At the r2SCAN level, Ca2Ga2O5 [Ima2] shows an electron DOS mass of 0.33 m_e, a lightest principal electron mass of 0.32 m_e, an electron effective mass in the heaviest direction of 0.36 m_e, a splitting between the lowest and next conduction bands at the conduction band minimum of 2.53 eV, a DOS effective mass m_d* for holes of 3.37 m_e and a smallest principal effective mass of holes of 0.40 m_e.